We ran r²SCAN on As at the Σ19 (116)[1$\bar{1}$0] STGB in bcc Mo (A = 0.61 nm² per solute) (remark: not checked against measurements) and found that its free-surface segregation energy from a substitutional site in bulk Mo (negative if bound) (solute at its most stable site on either fracture surface) is -3.42 eV.